Computed values

BiGaO3 (R3c) | WC | effective mass of electrons 0.60 m₀
ZnSiN2 (R3m), -3% biaxial strain in the (0001) plane, other dimensions held | GLLB-SC | theoretical Eg 2.00 eV
Mg2CdZnTe4 (P3m1), P3m1 order with 40% unlike pairs | r²SCAN (remark: doubtful: it includes the strain energy of another functional's geometry) | ΔE relative to the P3m1 ordered structure (20% unlike pairs) 1.916 meV/atom
YLuO3 (P-3m1) | mBJ | hole effective mass (harmonic mean over directions) 1.171 m₀